First-principles data

Compound & Symmetry & Case & Theory & Distance of the carbon atom from its nominal lattice position [angstrom] \\
\hline
wurtzite ZnO & #186 & C$_{\mathrm{O}}$ defect, +3 charge state, spin 1/2, C relaxed to an interstitial-like position next to its vacated site & r²SCAN & 1.32 \\